| crystal | space group | case | functional | surface energy [J/m2] |
|---|---|---|---|---|
| Ta4Mo3 (11-20) surface | R3m | film thickness 9.1 Å | EAM (force field) | 2.14 |